alpha-quartz SiO₂, N_O-Mg_Si associate, charge -1, spin 1, about C1 symmetry, nucleus: O with 2 Si at 1.60 to 1.61 Å, 2.7 Å from the atom with the most spin by r2SCAN on HSE06 geometries -> ¹⁷O CQ -4.97 MHz, Voronoi atomic spin population ρ 0.025 electrons
monoclinic HfO₂ (space group P2₁/c, No. 14), v_Hf center, charge +1, spin 1/2, about C1 symmetry, nucleus: O with 3 Hf at 2.04 to 2.10 Å, 2.82 Å from the atom with the most spin by PBEsol on HSE06 geometries (remark: a lower, rearranged state exists; the state is in doubt; the sign means little, as η is near 1) -> ¹⁷O CQ 0.93 MHz
corundum (Al₂O₃), N_O center, charge 0, spin 1/2, about C2 symmetry, nucleus: O with 4 Al at 1.86 to 2.02 Å, 2.69 Å from the atom with the most spin, mean of 2 alike by r2SCAN on HSE06 geometries -> ¹⁷O CQ 2.30 MHz, Voronoi atomic spin population ρ 0.042 electrons
zinc oxide ZnO, Ni_Zn center, charge +1, spin 3/2, about C3v symmetry, nucleus: O with 4 Zn at 1.95 to 1.98 Å, 4.96 Å from the atom with the most spin, mean of 6 alike by r2SCAN on HSE06 geometries -> ¹⁷O CQ -0.47 MHz, Voronoi atomic spin population ρ 0.007 electrons